Computed values

MN15 gives Cu4CaCdSi2Te8 (Amm2) (remark: doubtful: it includes the strain energy of another functional's geometry) a Cu2CaSiTe4–Cu2CdSiTe4 mixing energy (I-42m endmembers as reference) of 13.68 meV/atom.